gas-phase dissociation Si(allyl)(OMe)3⁺ → Si(OMe)3⁺ + allyl by ωB97M-V//ωB97X-D3(BJ) (remark: not checked against measurements) => dissociation energy D_0 1.22 eV
single Cr adatom on the Ag(100) surface by r2SCAN+rVV10 (remark: this method missed its lab check on metal adatoms) => adsorption energy relative to the free atom (negative = bound) -2.061 eV
ZnInGaO4 in R3m, rhombohedral, iridium-on-indium substitution (IrIn), modeled as ordered, uncharged defects at 1E20/cm³ by r2SCAN + T-matrix and Boltzmann transport (remark: this method missed its lab check; the real, disordered material conducts heat much less well) => mean inverse phonon lifetime at 0.5 THz from the defect mass difference alone 0.0075 ns⁻¹, mean inverse phonon lifetime at 1 THz from the defect mass difference alone 0.13 ns⁻¹, mean inverse phonon lifetime at 1.5 THz from the defect mass difference alone 0.91 ns⁻¹, mean inverse phonon lifetime at 2 THz from the defect mass difference alone 8.7 ns⁻¹, mean inverse phonon lifetime at 3 THz from the defect mass difference alone 17 ns⁻¹, mean inverse phonon lifetime at 4 THz from the defect mass difference alone 31 ns⁻¹
gaseous AlMe2(O2CH), name: (formato)dimethylaluminium by binary-encounter-Bethe (BEB) theory on G0W0 levels//ωB97X-D3(BJ) (remark: not checked against measurements) => Maxwellian electron-impact ionization rate coefficient at Te = 2 eV 2.3e-16 m³/s, Maxwellian electron-impact ionization rate coefficient at Te = 3 eV 2.2e-15 m³/s, Maxwellian electron-impact ionization rate coefficient at Te = 5 eV 1.6e-14 m³/s, Maxwellian electron-impact ionization rate coefficient at Te = 10 eV 9.1e-14 m³/s
amorphous In-Ga oxide (In:Ga = 2:1), O atom (bonded to 2 In and 1 Ga; to 3 In and 1 Ga without the defect; 2.72 Å from the defect) at an O vacancy (charge 0; the missing O was bonded to 1 In and 2 Ga; nearest metals In at 1.5 Å, Ga at 1.9 Å, In at 3.2 Å, Ga at 3.2 Å and Ga at 3.4 Å) by HSE06 on r2SCAN geometries (remark: such values missed their lab check; a learned potential made the glass; includes a lasting rearrangement of the glass) => ¹⁷O quadrupole coupling constant (C_Q) 5.48 MHz
wurtzite AlN in P63mc, hexagonal, hafnium–vacancy defect pair (HfAl–VN), charge 0, spin 1, about Cs symmetry, nucleus: Al with 4 N at 1.89 to 1.93 Å, 4.82 Å from the atom with the most spin by r2SCAN on HSE06 geometries (remark: the isotropic part lacks core polarization) => a_iso(²⁷Al) 6.77 MHz, ²⁷Al anisotropic hyperfine constant b (A∥ = a + 2b) 0.65 MHz
a-InGaZnO (In:Ga:Zn = 4:1:1), In atom (neighbours O at 2.15, 2.16, 2.18, 2.26, 2.28 and 2.31 Å; nearest metal In at 3.14 Å; 2.4 Å from the defect) at an O vacancy with one H 4.2 Å away (charge 0; as H on metal; the missing O was bonded to 1 In and 2 Ga; the metals nearest to the vacant site are In at 1.9 Å, Zn at 2.0 Å, In at 2.4 Å, In at 2.5 Å and Ga at 3.4 Å) by LAK on r2SCAN geometries (remark: a learned potential made the glass; the structure isn't a minimum in HSE06; this form is never the stable one in HSE06) => Ns↑ − Ns↓ in the atom's PAW sphere -0.002 electrons, p component of the local spin magnetization in the PAW sphere -0.002 electrons, l = 2 spin population in the atom's PAW augmentation sphere 0.001 electrons
wurtzite ZnO in P63mc, hexagonal, bismuth-on-zinc substitution (BiZn), overall spin moment 1 μB when the defect charge is +2, 0 μB when it is +1 by HISS (remark: such values missed their lab check) => Eem for electron capture at q = +2 (vertical, if radiative) 1.78 eV, vertical electron photoionization energy of the defect in charge state +1 3.41 eV, E_abs for hole photoemission to the valence band from q = +2 (vertical) 1.68 eV
dissociation of adsorbed SiCl into adsorbed Cl and Si on the Co/Si-terminated CoSi2(110) surface by rev-vdW-DF2 (remark: not checked against measurements) => reaction energy at infinite separation of the adsorbed species 0.43 eV
Si transport along the coincidence interface of Mo(110) with TaN(0001) of WC type, Ta-terminated, 15:14 lattice match, 0.4° rotation, strains of 1.4% and -0.7% in TaN by RPBE (remark: the same calculation in r2SCAN missed its lab check; an idealized interface) => segregation energy, E_seg, with respect to the most stable bulk site in Mo (negative for attraction) -0.36 eV
GaN, layered hexagonal, buckling suppressed by constraint, cation-site dopants Be (4.17%) and Ge (4.17%), zero pressure, one Ga44Be2Ge2N48 SQS by r2SCAN+rVV10 (remark: not checked against measurements) => energy relative to the wurtzite phase 479.9 meV per formula unit
Al8SbAs7 in F-43m, cubic, iridium-on-aluminum substitution (IrAl), ordered alloy, 16e site, first shell of 3 As and 1 Sb atoms, mean neighbour distance 2.49 Å by r2SCAN meta-GGA (remark: this charge state isn't settled) => nearest-neighbour Ir–As distance, charge state 0 2.40 Å, Ir displacement from the ideal lattice site, charge state 0 0.21 Å